Computed values

When an isolated neutral Zn–Lu atom pair (zero of energy at infinitely separated atoms, lowest electronic state obtained) is calculated with scalar-relativistic r2SCAN (remark: not checked against measurements), the pair interaction energy at an interatomic distance of 0.8 Å is 418.2 eV, the pair interaction energy at an interatomic distance of 0.9 Å is 248.8 eV, the pair interaction energy at an interatomic distance of 1 Å is 153.7 eV, the pair interaction energy at an interatomic distance of 1.1 Å is 97.13 eV, the pair interaction energy at an interatomic distance of 1.2 Å is 62.09 eV and the pair interaction energy at an interatomic distance of 1.3 Å is 40.22 eV.
We ran scalar-relativistic PBE0 on an isolated neutral As–Pt atom pair (zero of energy at infinitely separated atoms, lowest electronic state obtained) (remark: not checked against measurements; lacks spin-orbit coupling, which matters here) and found that its pair interaction energy at an interatomic distance of 1.1 Å is 126.3 eV, its pair interaction energy at an interatomic distance of 1.2 Å is 77.48 eV, its pair interaction energy at an interatomic distance of 1.3 Å is 46.72 eV, its pair interaction energy at an interatomic distance of 1.4 Å is 27.35 eV, its pair interaction energy at an interatomic distance of 1.5 Å is 15.08 eV and its pair interaction energy at an interatomic distance of 1.6 Å is 7.331 eV.
We ran scalar-relativistic Hartree-Fock on an isolated neutral Be–Ga atom pair (zero of energy at infinitely separated atoms, lowest electronic state obtained) (remark: not checked against measurements) and found that its pair interaction energy at an interatomic distance of 0.8 Å is 60.31 eV, its pair interaction energy at an interatomic distance of 0.9 Å is 39.62 eV, its pair interaction energy at an interatomic distance of 1 Å is 27.08 eV, its pair interaction energy at an interatomic distance of 1.1 Å is 18.92 eV, its pair interaction energy at an interatomic distance of 1.2 Å is 13.31 eV and its pair interaction energy at an interatomic distance of 1.3 Å is 9.305 eV.
When an isolated neutral C–Hg atom pair (zero of energy at infinitely separated atoms, lowest electronic state obtained) is calculated with scalar-relativistic CCSD(T) (remark: not checked against measurements), the pair interaction energy at an interatomic distance of 1.1 Å is 34.58 eV, the pair interaction energy at an interatomic distance of 1.2 Å is 21.59 eV, the pair interaction energy at an interatomic distance of 1.3 Å is 13.31 eV, the pair interaction energy at an interatomic distance of 1.4 Å is 8.006 eV, the pair interaction energy at an interatomic distance of 1.5 Å is 4.593 eV and the pair interaction energy at an interatomic distance of 1.6 Å is 2.443 eV.